DFT results

According to ωB97M-V//ωB97X-D3(BJ), the gas-phase dissociation Zr(OMe)4(NHMe2)⁺ (in loosely held pieces) → Zr(OMe)4⁺ + HNMe2 (remark: not checked against measurements; DFT may falsely share the charge between the ion's pieces) has an energy change on dissociation at 0 K of 1.94 eV.